Calculated properties

| formula | symmetry | case | functional | remark | result |
|---|---|---|---|---|---|
| fluorine-containing Σ = 3 (112)[1-10] symmetrical tilt boundary in face-centred cubic Ir | - | 1.38 solute atoms per nm² | RPBE | the same calculation in r2SCAN missed its lab check | segregation energy from its most stable site in bulk Ir (negative if bound) (most stable site) -1.31 eV |
| amorphous SiO2 with 4.1 F per nm² | - | etch step (*O)3SiF + Cl(g) → (*O)2SiClF + *O• (Cl• breaking the Si-O back bond, from the Si side), at a site where one Si atom starts bonded to F at 1.56, O at 1.61, O at 1.62, O at 1.63 Å, 1.45 nm² cell | HSE06-D3(BJ)//r²SCAN+rVV10 | this method missed its lab check on barriers; one patch of a glass that a learned potential made; one site of one small amorphous model; semilocal DFT tends to lower or remove radicals' barriers; the surface is metastable, as it has a lower form | activation barrier (from the adsorbed state) 1.22 eV; reverse barrier (from an intermediate) 0.47 eV; overall barrier (largest rise from any state to a later one) 1.45 eV |
| WSi2 | I4/mmm | Cd migration by the vacancy mechanism, on Si's site, paired with a vacancy of Si, rich limits set by the pure elements or spontaneous vacancies, ignoring other compounds | PBEsol on r²SCAN geometries | the same calculation in r2SCAN missed its lab check; may not be converged with the cell's size; diffusion in real samples may be far faster | activation energy of diffusion with equilibrium vacancies (W-rich) 2.47 eV; activation energy of diffusion with equilibrium vacancies (Si-rich) 3.14 eV |
| OH-terminated amorphous InGaZnO₄ (6.9 OH nm⁻²) | - | band of the O-H stretch of OH bonded to Ga and In (one mode per cell) at the reacting site before the step O-H* + SiH3(NiPr2) → O-SiH3* + HNiPr2, 1.2 nm² cell | r²SCAN+rVV10 | one small patch, and a learned potential made the glass | mean length of the stretching bonds 0.965 Å; Cartesian force constant between the bond's two atoms (along the bond) 48.9 eV/Å² |
| amorphous-phase Ga₂O₃ | - | O atom (bonded to 3 Ga at 1.82 to 1.89 Å), defect-free, quenched sample 8 | r²SCAN | such values missed their lab check; a learned potential made the glass | quadrupole coupling C_Q of ¹⁷O 4.85 MHz; field-gradient asymmetry η 0.68 |
| Ge(111) terminated with one H per outermost Ge atom | - | etch step (*Ge)GeCl3 + Cl(g) → *Ge• + GeCl4(g) (Cl• breaking the last Ge-Ge back bond), 1.25 nm² cell | RPBE//r²SCAN+rVV10 | r2SCAN+rVV10 missed its lab check on barriers; a barrierless path may exist; any barrier to the etchant's arrival is left out; its electronic state is in doubt; semilocal DFT tends to lower or remove radicals' barriers; the saddle covers only a later part of the step; the saddle covers only part of the step | reverse barrier (from the adsorbed products) 0.45 eV |
| diamond cubic Si | Fd-3m | Au on Si's site next to interstitial Na, net spin 0 μB at charge 0 and 1 μB at charge -1, in a metastable form at charge 0 | r²SCAN | the spin is unsure; a lower electronic state was found; such energies were too low in their lab check | vertical emission energy if radiative (electron capture at charge 0) 0.15 eV; vertical photoionization energy (electron release from charge -1) 0.33 eV; vertical emission energy if radiative (hole capture at charge -1) 0.44 eV; vertical photoionization energy (hole release from charge 0) 0.63 eV |
| a single Cl adatom on monolayer MoTe2 | - | - | HSE06+D3(BJ)//r²SCAN+rVV10 | not checked against measurements | adsorption energy from the free atom (negative if bound) -1.380 eV |
| bare Ta(110) slab | - | N atom (bonded to 2 C and Hf, and to Ta of the surface; one of 2 alike) of intact adsorbed HfCp(NMe2)3, coverage 0.81 per nm² | r²SCAN ΔSCF on r²SCAN+rVV10 geometries | not checked against measurements; partly dissociated, with a bond stretched by over 18% | core-level N 1s binding-energy shift (relative to N bonded to 2 C and Hf in gaseous HfCp(NMe2)3, a mean over 3 such atoms, after adding the adsorbate-free surface's work function) 0.72 eV; initial-state part of the N 1s shift (relative to N bonded to 2 C and Hf in gaseous HfCp(NMe2)3, a mean over 3 such atoms, after adding the adsorbate-free surface's work function) 2.72 eV; final-state (screening) part of the N 1s shift (relative to N bonded to 2 C and Hf in gaseous HfCp(NMe2)3, a mean over 3 such atoms, after adding the adsorbate-free surface's work function) -2.00 eV |
| TiAlN₂ | I4₁/amd | I interstitial migration, at rest I takes a site of N and pushes that atom out, at the highest saddle for diffusion in three dimensions, I next to 4 N and 2 Al and 2 Ti, host Al displaced off the lattice sites | r²SCAN | - | vibrational energy ħω of I in the fixed host (lower of two modes across the path) 27 meV; vibrational energy ħω of I in the fixed host (higher of two modes across the path) 37 meV |
| vitreous GeSe₂ | - | reaction Se-Se + CH3OH → Se-OCH3 + H-Se of one molecule with one Se-Se bond, at one 2.31 Å bond picked for a low product, with the attacked Se bonded to 1 Se and 1 Ge, and the leaving Se to 1 Se and 1 Ge at an angle of 108° to the bond | transition-state theory on r²SCAN+rVV10 | not checked against measurements; a learned potential made the glass; the highest of 2 saddles; no tunnelling or back reaction | log10 of the prefactor in s⁻¹ (including the zero-point term, 25 °C) 13.9; log10 of the rate constant in s⁻¹ (once the molecule is beside the bond, 400 °C) -5.8; log10 of the rate per bond in s⁻¹ (in equilibrium with the gas at 1 bar, 400 °C) -10.1; log10 of the prefactor in s⁻¹ (including the zero-point term, 400 °C) 12.8; log10 of the rate constant in s⁻¹ (once the molecule is beside the bond, 900 °C) 1.8; log10 of the rate per bond in s⁻¹ (in equilibrium with the gas at 1 bar, 900 °C) -3.7 |
| amorphous gallium zinc oxide with an atomic Ga:Zn ratio of 1:5 | - | O atom (bonded to 3 Ga; 3.87 Å from the defect) at interstitial H (charge +1; as a hydroxyl; nearest metals Ga at 2.5 Å, Zn at 2.6 Å, Zn at 2.9 Å, Zn at 2.9 Å and Zn at 3.0 Å) | LAK on r²SCAN geometries | such values missed their lab check; a learned potential made the glass | quadrupole coupling C_Q of ¹⁷O 5.69 MHz |
| W adatom at a close-packed Rh(100) step | - | - | PBEsol | the same calculation in r2SCAN+rVV10 missed its lab check on metal adatoms; the adatom is metastable, as it's lower once it enters or rearranges the surface | adsorption energy at the step's foot, from the free atom (negative if bound) -8.790 eV |
| aqueous [Au(CH2N5)2]⁻ | - | linear, singlet, ligand bound by 2 ring N; ligand, in any protonation state: 5-aminotetrazolate | ωB97M-V/SMD//B3LYP-D4 with no outer waters | - | intrinsic atomic orbital charge on Au 0.47 e; mean intrinsic atomic orbital charge per 5-aminotetrazolate ligand -0.73 e; intrinsic atomic orbital charge on the most positive H 0.339 e |
| Si–O bond cleavage in the low-k organosilicate cluster model Si(CH₃)₂(OH)–OSiH₃ by HF₂⁻ with NH₄⁺ in aqueous solution | - | 3 further explicit waters, etchant at 1 mol/L, its parts already together, associative path | ωB97M-V/SMD//B3LYP-D4 | this method missed its lab check; in ωB97M-V/SMD it lies below a neighboring minimum, so is no barrier from that side | Gibbs energy of the second transition state relative to the separated reactants (Si-O breaks and H transfer, 25 °C) 64.7 kJ/mol |
| gaseous AlMePh | - | name: methyl(phenyl)aluminium | binary-encounter-Bethe (BEB) theory on Hartree-Fock orbitals with an ωB97M-V threshold | this method missed its lab check | peak total electron-impact ionization cross section 19.0 Å² |